Experiment gives HfSiO4 (amorphous) a band gap of 6.0 eV. Within r2SCAN+D3(BJ)-ATM, hafnium silicate in P4/nbm, tetragonal is found to have a computed band gap E$_g$ of 4.48 eV.